Calculated properties

[r²SCAN] Co1 Ni3 Sn6 Y1 (space group Cm), ε_biax = -3% in the (001) plane: calculated electronic band gap = 0.00 eV
[HSE06] H6 Pd1 Sr1 (space group R3̄m), lattice fixed to that of SrNiH₆: calculated electronic band gap = 2.48 eV
[DD-PBE0] BaSrYNbO6 (space group I-4): calculated electronic band gap = 5.20 eV
[r2SCAN+rVV10] Co1 Rh3 Sc2 Sn2 (space group Fmmm), uniaxial strain ε = +3% along [100]: calculated electronic band gap = 0.00 eV
[SCAN0] AsSe (space group P21/c), +2% uniaxial strain along [010]: calculated electronic band gap = 2.63 eV; vs experiment: unstrained AsSe (amorphous): optical gap = 1.55 eV (298 K, photon energy where absorption coefficient is about 8 cm-1, optical transmission)
[DD-RSH-CAM] ordered ZnS₀.₈Te₀.₂ (space group I4̄): calculated electronic band gap = 3.24 eV
[HISS] GaIn3AlN5 (space group R3m), on the lattice of ScIn3AlN5: calculated electronic band gap = 1.81 eV
[HSE06] As1 Ir1 Te1 (space group Pca2₁), uniaxial strain ε = -2.25% along [010]: calculated electronic band gap = 1.35 eV
[DD-RSH-CAM] As1 B4 P3 (space group I4̄2m), -3% axial strain along [001] at fixed cross-section: calculated electronic band gap = 1.40 eV
[optB88-vdW] Al1 Ir1 O4 (space group I4₁md), uniaxial strain ε = -1% along [110]: calculated electronic band gap = 0.00 eV
[HSE06] Cd4SSe2Te (space group P-4m2): calculated electronic band gap = 1.35 eV
[PBEsol] CoPt2Cu2 (space group P-3m1), on the lattice of CoNi2Cu2: calculated electronic band gap = 0.00 eV